Calculated properties

Q: What does RPBE give for diffusion of the Si self-interstitial along the coincidence interface of tetragonal MoSi2(110) with N-terminated WC-type TaN(0001) (4:9 coincidence cell, rotation angle 0.1°, TaN strained by 2.8% and 2.5%) (remark: the same calculation in r2SCAN missed its lab check; an idealized interface)?
A: The energy of the defect at the boundary minus that of the same defect in bulk MoSi2 is -5.93 eV.

Q: What does r2SCAN meta-GGA give for diffusion of the Si self-interstitial along the (103)[010] symmetric tilt grain boundary in C11b MoSi2 (remark: not checked against measurements)?
A: The energy of the defect at the boundary minus that of the same defect in bulk MoSi2 is -0.79 eV.

Q: What does r2SCAN meta-GGA give for diffusion of the Si self-interstitial along the coincidence interface of tetragonal MoSi2(110) with β-Si3N4(0001) (3:1 coincidence cell, rotation angle 29.9°, Si3N4 strained by 3.1% and 2.8%) (remark: this method missed its lab check; an idealized interface)?
A: The energy of the defect at the boundary minus that of the same defect in bulk MoSi2 is -6.22 eV.

Task: estimate the RPBE result for diffusion of the Si vacancy along the coincidence interface of tetragonal MoSi2(110) with Ti(0001) (surface cell ratio 4:9, misorientation 0.1°, Ti strain ε1 = 2.8%, ε2 = 2.5%) (remark: the same calculation in r2SCAN missed its lab check; an idealized interface).
Answer: energy of the defect at the boundary minus that of the same defect in bulk MoSi2 -1.62 eV